compound; system; theory; remark; result
amorphous InGaZnO4 (cooled at 3 K/ps); "Zn atom (bonded to 5 O; 3.44 Å from the defect) at an O vacancy holding one H (charge +1; as H on metal; the missing O was bonded to 2 In and 1 Ga; nearest metals Ga at 1.9 Å, In at 2.0 Å, In at 2.4 Å, Ga at 3.3 Å and Zn at 3.4 Å)"; DFT-r2SCAN; "not checked against measurements; a learned potential made the glass; without the cell's charged background, about 0.2 eV higher per unit of positive charge; with the core hole its sign may differ"; "initial-state Zn 1s binding energy relative to the average for zinc in the defect-free film 0.45 eV; initial-state ΔBE(Zn 1s) vs. the same atom without the defect 0.06 eV"
adlayer of atomic Mo on Mo(111); surface cell area 1.2 nm²; RPBE//rev-vdW-DF2; "not checked against measurements; a forced packing, past saturation"; adlayer formation energy per adsorbate at 18.3/nm², with bulk Mo as the reference state 0.25 eV